[HSE06 on r²SCAN+rVV10 geometries] a free-standing (110) film of 7 cation layers cut from cubic (Fm-3m) ZrO2, bare, held to its symmetry (remark: not checked against measurements; keeps its phase only while its symmetry is held; the k-mesh can miss a band edge): electron affinity from the bulk CBM, averaged over both surfaces = 1.27 eV
[r²SCAN+rVV10 on rev-vdW-DF2 geometries] bare W(110), ordered monolayer of the alkyne C20H38 (R-C≡CH → RCC* + ½ H2, R = octadecyl), 4.04 molecules per nm², 2 per cell (remark: this kind of calculation missed its lab check; such changes were mostly too negative): coating-induced work function change = -1.24 eV
[rev-vdW-DF2//r²SCAN+rVV10] MgCp2 adsorbed on fluorinated monoclinic HfO2(-111), with 18.3 F per nm², coverage 0.76 per nm², intact (remark: not checked against measurements; partly dissociated, with a bond stretched by over 18%; the surface is metastable, as it has a lower form; a bond of the surface opens): adsorption energy E_ads (negative = exothermic) = -1.01 eV
[DD-PBE0] a-In-Ga-Zn-O (In:Ga:Zn = 1:1:4) containing an H_i defect, 156-atom sample no. 2 (remark: a learned potential made the glass; the activation energy is too high, to judge by measurements): long-range migration barrier from the lowest-energy site, charge state +1 = 1.40 eV
[HISS] Si dangling bond with mixed back-bonding (two C, one N) near nitrided-SiO2-covered 4H-SiC(11-20), 0.6 Å into the 4H-SiC from interface 2, total charge -1, reaction: Si-H + H in a bond of the channel → bare Si + H2 (remark: one path at one site in one model; the bonds that change differ from those named; the same calculation in HSE06 missed its lab check): energy of the initial state relative to the neutral dangling bond alone, H2 in the gas and an electron at the conduction edge of 4H-SiC = -1.01 eV, energy of the transition state relative to the neutral dangling bond alone, H2 in the gas and an electron at the conduction edge of 4H-SiC = 0.72 eV, energy of the final state relative to the neutral dangling bond alone, H2 in the gas and an electron at the conduction edge of 4H-SiC = 0.07 eV
[HSE06 on r²SCAN geometries] a-In–Ga–Zn–O with cation ratio In:Ga:Zn = 1:4:1, O atom (bonded to 2 In, 1 Ga and 1 Zn; 3.30 Å from the defect) at an O vacancy holding one H (charge +1; as H on metal; the missing O was bonded to 3 Ga; nearest metals Ga at 1.8 Å, Ga at 2.0 Å, Ga at 2.2 Å, Ga at 3.1 Å and Zn at 3.1 Å) (remark: such values missed their lab check; a learned potential made the glass): C_Q(¹⁷O) = -3.74 MHz
[binary-encounter-Bethe (BEB) theory on Hartree-Fock orbitals with an ωB97M-V threshold] gaseous SbCl2, name: antimony dichloride (remark: not checked against measurements): Maxwellian electron-impact ionization rate coefficient at Te = 2 eV = 3.9e-16 m³/s, Maxwellian electron-impact ionization rate coefficient at Te = 3 eV = 2.8e-15 m³/s, Maxwellian electron-impact ionization rate coefficient at Te = 5 eV = 1.7e-14 m³/s, Maxwellian electron-impact ionization rate coefficient at Te = 10 eV = 8.2e-14 m³/s
[PBE0-D3(BJ)/SMD//B3LYP-D4] aqueous reaction HOOCCOOH + Sn(OH)3(OGa(OH)2(H2O)) → Sn(OH)3(OC(O)(C(O)(OH))) + Ga(OH)3(H2O), undissociated molecules at 1 mol/L in pure water, no explicit solvent (remark: checked against only a few measurements): reaction free energy at 25 °C = -2.1 kJ mol⁻¹
[r²SCAN+rVV10] single Mo atom adsorbed on monolayer 1T-HfS2 (remark: this method missed its lab check on metal adatoms): E_ads (vs. isolated atom, negative = bound) = -3.076 eV
[ωB97M-V//ωB97X-D3(BJ)] the gas-phase dissociation Mo(cod)(CO)4⁺ → Mo(cod)(CO)3 + CO⁺, cod: 1,5-cyclooctadiene (remark: not checked against measurements; far from the other functionals): dissociation energy at 0 K = 8.94 eV
[RPBE//rev-vdW-DF2] the reaction Ru(acac)2(CO)2* → Ru(CH3C(O)CHC(CH2)O)(acac)(CO)2* + H* on Ru(10-15), acac: acetylacetonate: ETS − E(gas-phase reactant) = 0.76 eV
[DFT-HSE06] InGaZnO4 [#10], Mn-on-Ga substitution, Ga and Zn ordered in rows, charge 0, spin 2, about Cs symmetry, nucleus: Mn with 5 O at 1.90 to 1.97 Å, part of the defect and with the most spin: N↑ − N↓ in the atom's Voronoi cell = 3.777 electrons, net s-electron spin within the atom's projector augmented-wave sphere = 0.020 electrons, site-projected net spin of p character (PAW sphere) = 0.047 electrons, d-orbital spin population in the atom's PAW sphere = 3.671 electrons